DFT results

formula & system & theory & result \\
\hline
TS geometry for migration of atomic fluorine into the Al₃Ti(110) surface terminated by Al & most weakly bound F adatom at a coverage of 5.7 atoms/nm² (4 per cell), the rest remaining adsorbed, between its most stable surface site and its most stable subsurface site within 2.15 Å of the surface & rev-vdW-DF2 & vertical offset of F above the highest atoms of the clean substrate -3.79 Å; distance from the fluorine atom to its nearest aluminum neighbor 1.82 Å; distance from F to its nearest F neighbor in the adlayer 6.54 Å; net charge on fluorine (Bader partitioning) -1.07 e \\
TS geometry for migration of atomic fluorine into the ScSi(010) surface terminated by Sc & axes c < a < b, 1.7 F atoms/nm², between its most stable site up to 2.15 Å deep and that 2.15 to 4.3 Å deep & rev-vdW-DF2 & vertical offset of F above the highest atoms of the clean substrate -2.52 Å; distance from the fluorine atom to its nearest silicon neighbor 1.98 Å; distance from the fluorine atom to its nearest scandium neighbor 2.12 Å; net charge on fluorine (Bader partitioning) -0.95 e \\